{"formula": "interstitial B at the coincident interface between NiSi2(111) with Si termination and TiN(111) with Ti termination", "case": "most stable interstitial site that displaces no host atom, one solute atom per 0.88 nm², matched at 7:12 surface cells, rotated by 10.9°, TiN strained by -2.8% and -2.8%", "xc": "r²SCAN", "remark": "not checked against measurements; an idealized interface, with no sites tried inside the TiN", "segregation energy relative to an interstitial site in bulk NiSi2 (negative = favourable) [eV]": -3.15}